Simulation summary

- InAlWS<sub>6</sub> (indium aluminum tungsten sulfide) (P-31c, No. 163): r²SCAN formation energy -0.65 eV per atom
- SrTlB<sub>2</sub>O<sub>6</sub> (R-3, No. 148): PBEsol V/N 12.9 Å3/atom
- CsPo (F-43m, No. 216): r²SCAN formation energy -0.23 eV per atom
- Pb2Ge3 (R3m): PET-OMat-S (machine-learned potential) wavenumber of the lowest-lying optical phonon at the Brillouin zone centre (negative if imaginary) 15.92 cm^-1